First-principles data

At the DFT-r2SCAN level, tetragonal LaCoGe in I4_1md, tetragonal shows a density ρ of 6.85 g/cc, a ΔE vs. competing phases of 109 meV per atom, a cohesion energy of 4.70 eV/atom and a total density of states (TDOS) at EF of 0.60 per eV per atom.
At the DFT-r2SCAN level, tetragonal La3Re2N6 in I4/mmm, tetragonal shows a ΔHf of -1.1 eV/atom.
According to DFT-r2SCAN, tetragonal CoPd4Be5 in P4/mmm, tetragonal has a net magnetization of 0.0 μ_B/atom.
According to DFT-r2SCAN, hexagonal SrIr in P6_3/mmc, hexagonal has a density ρ of 8.46 g/cc, a ΔE vs. competing phases of -69 meV per atom, a cohesion energy of 4.82 eV/atom and a total density of states (TDOS) at EF of 0.26 per eV per atom.
According to DFT-r2SCAN, trigonal CaCu2F9 in P321, trigonal has a net magnetization of 0.0 μ_B/atom.
According to DFT-PBE, orthorhombic TaNbB2 in Pmc2_1, orthorhombic has a density ρ of 10.73 g/cc, a ΔE vs. competing phases of 4 meV per atom, a cohesion energy of 7.72 eV/atom and a total density of states (TDOS) at EF of 0.21 per eV per atom.
At the DFT-r2SCAN level, monoclinic Pd(BF4)F in P2_1, monoclinic shows a net magnetization of 0.0 μ_B/atom.
According to DFT-r2SCAN, rhombohedral NiTiS3 in R-3, rhombohedral has a net magnetization of 0.0 μ_B/atom.
At the DFT-r2SCAN level, hexagonal PrRu3B2 in P6/mmm, hexagonal shows a ΔHf of -0.4 eV/atom.
According to DFT-r2SCAN, tetragonal SrGa2Te4 in I422, tetragonal has a density ρ of 5.20 g/cc and a ΔE vs. competing phases of 12 meV per atom.
According to DFT-r2SCAN, monoclinic NaMn2O3 in C2/m, monoclinic has a largest atom-resolved magnetic moment of 4.10 Bohr magnetons, a spontaneous magnetization of 0.00 T, an absolute value of the spin polarization at EF of 0.0 % and a FM stabilisation energy against the most favourable competing order of -46.5 meV per magnetic atom.
According to r2SCAN+U, FeTi2O6 in P42/mnm has a density ρ of 4.40 g/cc and a ΔE vs. competing phases of 92 meV per atom.